First-principles data

When Mg2PbGe3Sn2Se8 (space group C2/m) is calculated with GGA-PBEsol (remark: doubtful: the cell and its end members may not have kept one structure), the formation energy referenced to the Cmmm phases of MgPb2SnSe4 and MgGe2SnSe4 is 0.396 meV atom⁻¹.